Computed values

1. cation-codoped polar orthorhombic Hf0.5Zr0.5O2 containing Ca (3.12% of cation sites) and Ta (6.25% of cation sites), σ = 0, one Zr15Hf14Ta2CaO64 SQS supercell, coherent polarization reversal with polar/spacer layer exchange: r2SCAN+rVV10 (remark: another path to the same state is lower) V/N_cation at the transition state 35.74 Å³, theoretical band gap (at the transition state) 4.66 eV
2. cation-codoped polar orthorhombic HfO2 containing Y (6.25% of cation sites) and Nb (6.25% of cation sites), (001) epitaxial film, biaxial strain of 0%, alloy modelled by one Hf28Y2Nb2O64 SQS, spatially uniform switching by oxygen transit through the metal planes, via Pbcm: r2SCAN+rVV10 V/N_cation at the transition state 32.56 Å³, theoretical band gap (at the transition state) 3.71 eV
3. wz-ZnO:Li,Ga with 16.7% Li and 16.7% Ga as percentages of all cation sites, zero stress, single Zn32Li8Ga8O48 SQS, homogeneous polarization switching via the nonpolar h-BN-like phase: r2SCAN+rVV10 V/N_cation at the transition state 21.85 Å³, lattice parameter ratio c/a of the transition-state structure 1.290, theoretical band gap (at the transition state) 1.01 eV
4. AlN in the NaCl (B1) structure containing 4.17% indium and 4.17% yttrium on the metal sites, σ = 0, single SQS configuration, Al44In2Y2N48: r2SCAN+rVV10 V per cation 17.43 Å³